Calculated properties

Ti₅In₆ (space group Immm)
functional: GGA-PBEsol
calculated energy gap: 0.00 eV

KLiCu₂Cl₄ (space group I222), (001) surface plane, t_film = 4.0 Å
functional: rev-vdW-DF2
remark: doubtful: the result may owe much to the strain of another method's geometry
ionization energy: 5.54 eV

MgRh₂BiO₆ (space group R3), Vac_Rh[0] center (site 1 of 2), 40-atom simulation cell, with respect to the elemental phases
functional: r2SCAN meta-GGA
formation energy: 2.26 eV

Pd₂AsTe (space group P2₁/c), (100) surface plane, t_film = 8.1 Å
functional: HSE06 hybrid DFT
remark: doubtful: it includes the strain energy of another functional's geometry
surface formation energy: 0.26 J m-2

Pd₃ZnIn₂ (space group P4/mmm)
functional: r2SCAN meta-GGA
formation energy from the elements: -0.56 eV per atom

Ir₃Co₅Ni₂ (space group P3m1), Au_Ir center (next to 9 Ir and 3 Ni), 11.1% Au doping
functional: GGA-PBEsol
unit cell dimension a: 2.601 Å
lattice constant c: 20.35 Å
mean dopant-site bond length (CN = 12): 2.681 Å
volume change per atom: 0.783 %

LaRhNiSnAs (space group P4/nmm), (100) surface plane, t_film = 8.6 Å
functional: PET-OMat-S (machine-learned potential)
surface formation energy: 0.81 J m-2

MgY₃Ag₄ (space group P4/mmm), Vac_Mg[0] center, 32-atom simulation cell, with respect to the elemental phases
functional: PET-OMat-S (machine-learned potential)
formation energy: 1.53 eV

Zr₆CoSn₂ (space group P-62m), Co_Sn[0] center, 27-atom simulation cell, with respect to the elemental phases
functional: DFT-LDA
remark: doubtful: it includes the strain energy of another functional's geometry
formation energy: 2.09 eV

MgGeF₄ (space group P1), 2D form, 1-layer slab
functional: HSEsol
conduction band minimum below the vacuum level: 1.20 eV

MgZn4Se5 (space group I-4), neutral Se interstitial, 30-atom cell, from the pure elements
functional: optB86b-vdW
remark: doubtful: it includes the strain energy of another functional's geometry
formation energy: 1.79 eV

HfZr₃Co₄Ni₄In₄ (space group P-43m)
functional: BEEF-vdW
remark: doubtful
excess enthalpy over a mechanical mixture of F-43m HfCoNiIn and F-43m ZrCoNiIn: 0.463 meV/atom

CaMn2Bi2 (space group P21/m)
functional: r2SCAN+rVV10
remark: not the ground state; doubtful: it includes the strain energy of another functional's geometry
formation energy from the elements: -0.36 eV per atom

Zr₄SnC₂As (space group P-6m2), P_As center, 1 of 4 replaced
functional: r2SCAN meta-GGA
DOS near E_F (about ±0.4 eV): 0.330 states/eV per atom

TaNb₃As₂P₂ (space group C2), Vac_As[0] center (site 1 of 2), 32-atom simulation cell, with respect to the elemental phases
functional: GGA-PBEsol
formation energy: 4.13 eV

NiCu₃Al₃ (space group R3m), (11-20) surface plane, t_film = 5.4 Å
functional: r2SCAN meta-GGA
work function φ: 4.15 eV

YAg₈Al₄ (space group C2/m), Cu_Ag center (12-fold site), 1 of 16 replaced
functional: r2SCAN meta-GGA
DOS near E_F (about ±0.4 eV): 0.317 states/eV per atom

A15 Mo₃Si, Ag_Mo center, 1 of 24 replaced
functional: mBEEF
remark: doubtful: the average over energy may be far from the value at the Fermi level itself, and can even change the other way
DOS near E_F (about ±0.4 eV): 0.504 states/eV per atom

ZrSnS2Se2 (space group P-1), Bi substituting for Sn, 1 in 4
functional: DFT-LDA
remark: doubtful: it includes the strain energy of another functional's geometry
ΔE_sub: 0.69 eV

TiTa₂Ge₂ (space group P4/mbm), (100) surface plane, t_film = 13.4 Å
functional: r2SCAN+SOC
DOS near E_F (about ±0.2 eV): 0.558 states/eV per atom

zircon-type LuVO₄ (space group I4₁/amd), Sr_Lu center, 1 of 6 replaced
functional: r2SCAN+rVV10
total spin magnetic moment of the cell: 1 Bohr magnetons
maximum atom-resolved spin moment: 0.083 Bohr magnetons

SiC₂N₄ (space group Pn-3m), Pt_Si center, 1 of 8 replaced
functional: vdW-DF-C09
remark: doubtful: it includes the strain energy of another functional's geometry
ΔE_sub: 8.81 eV

Hf₂Ni₂Sn (space group P4₂/mnm), (100) surface plane, t_film = 14.0 Å
functional: HSE06 hybrid DFT
DOS near E_F (about ±0.4 eV): 0.428 states/eV per atom

FeCoPd₄Ni₁₀ (space group C2/m)
functional: GGA-PBEsol
total magnetic moment per atom: 0.74 μB/atom